First-principles data

When electron carriers in Sr(N3)2 (Fddd) is calculated with HSE06 + spin-orbit coupling, the S (900 K, doping 1e+18 cm⁻³) is -634 μV/K, the S (900 K, doping 1e+19 cm⁻³) is -436 μV/K, the S (900 K, doping 1e+20 cm⁻³) is -244 μV/K and the S (900 K, doping 1e+21 cm⁻³) is -97 μV/K.
We ran r²SCAN on SrLa2SnO6 (R-3) and found that its mean on-site force constant Φ_ii of Sr is 159 N/m, its mean on-site force constant Φ_ii of La is 183 N/m, its mean on-site force constant Φ_ii of Sn is 413 N/m and its mean on-site force constant Φ_ii of O is 149 N/m.
We ran r²SCAN on Co2VGa (Fm-3m) and found that its frequency of the strongest Raman-active phonon is 242 1/cm.
We ran r²SCAN+U on TiTa3O6 (R-3) and found that its Ti RMS displacement per axis at 298 K is 0.060 Å, its Ta RMS displacement per axis at 298 K is 0.050 Å and its O RMS displacement per axis at 298 K is 0.071 Å.